With r2SCAN+rVV10, we obtain for the band of the bend of OH bonded to Al (5 modes per cell) on α-Al2O3(1-102) (hydroxylated, terminal OH: 4.1 nm⁻², bridging OH: 4.1 nm⁻²) (1.2 nm² surface cell) (remark: not checked against measurements) an infrared intensity (per cell, field normal to the surface) of 88 km/mol.